Calculated properties

When calcite-type manganese carbonate is calculated with spin-polarised G0W0 from r2SCAN (with PBE+U's spin-orbit coupling added), the exchange splitting of the conduction band edge from G0W0 on top of r2SCAN including spin-orbit coupling is 0.00 eV, the spin–orbit-corrected G₀W₀(r²SCAN) bandgap is 6.34 eV and the onset of unoccupied d states measured from the conduction band bottom (G0W0+SOC, r2SCAN starting point) is 0.00 eV.